RuVTe₃ in P2₁/m by DFT-HSE06 => calculated band gap 0.00 eV
Gd₂Ru₃Al in R-3m by DFT-r2SCAN => net magnetization 2.04 Bohr magnetons per atom